DFT results

Within r2SCAN+rVV10, defect chalcopyrite CdAl2Te4 (space group #82) is found to have a m_e* of 0.29 mₑ.